DFT results

| Crystal | System | Theory | Remark | Result |
|---|---|---|---|---|
| bare Cu(111) | ordered monolayer of the carboxylic acid C5H10O2 (R-COOH → RCOO* + ½ H2, R = butyl) | optB88-vdW on rev-vdW-DF2 geometries | this kind of calculation missed its lab check | grafting density σ with minimum energy per molecule (σ = 3.64, 4.55 or 5.21) 4.55 molecules/nm² |
| clean (001) surface of monoclinic WO3 | ordered monolayer of the thiol C6H5F9S (R-SH → RS* + H*, R = 1H,1H,2H,2H-perfluorohexyl, H* on a surface anion) | BEEF-vdW on rev-vdW-DF2 geometries | this kind of calculation missed its lab check; at one density or more, protons moved, so the layer isn't quite the equation's product | surface coverage giving the lowest energy per molecule, out of 1.84 and 3.69 3.69 molecules/nm² |